Calculated properties

compound, space group, case, functional, remark, result
RhScLaSi2, "I-4m2, No. 119", "Al dopant on a Si site, site fraction 1/10", DFT-r2SCAN, -, substitution energy 0.99 eV
NiB2SiO6, R-3, -, GAM, -, maximum atom-resolved spin moment 1.596 μ_B
NaCl, Immm, "Se substituting for Cl, under +0.75% of biaxial strain in the (110) plane, 1 in 16", revTPSS, doubtful: it includes the strain energy of another functional's geometry, substitution energy 3.28 eV
BaGa, R-3m, "neutral Ga interstitial, 28-atom cell, Ba-rich", MACE-MPA-0+D3(BJ) (machine-learned potential), -, energy of formation 0.82 eV
Ni2Hf2Mg, "P4/mbm, No. 127", "(100)-oriented surface, slab thickness = 14.4 Å", rMS-RPBEl, -, vacuum work function 3.68 eV
AlInS2, "I4/mcm, No. 140", "(100)-oriented surface, slab thickness = 3.9 Å", DFT-HSE06, -, calculated energy gap 1.02 eV
Ir2V, "I4_1/amd, No. 141", "(001)-oriented surface, slab thickness = 5.8 Å", r2SCAN+D3(BJ)-ATM, -, magnetic moment 0.33 μB/atom
In4Ag3Ba, "P4/mmm, No. 123", "Cs dopant on a Ba site, site fraction 1/4", DFT-HSE06, -, electronic density of states near the Fermi level (within about 0.4 eV) 0.381 states/eV per atom
B5P2AsBiSb, P1, -, PET-MAD-S 1.6 (machine-learned potential), -, B0 128 GPa
Ho2O3, P-3m1, "(0001) surface, 11.5 Å film", DFT-PBEsol, not the ground state, surface energy 1.18 J/m2
PtTiHfS6, "P3m1, No. 156", "neutral antisite Hf on the Pt sublattice, relative to the pure elements, supercell of 36 atoms", DFT-r2SCAN, doubtful: it includes the strain energy of another functional's geometry, energy of formation -3.17 eV
Ag5Pt, "P4/mmm, No. 123", "(110)-oriented surface, slab thickness = 4.0 Å", EAM (force field), -, surface energy 1.23 J/m2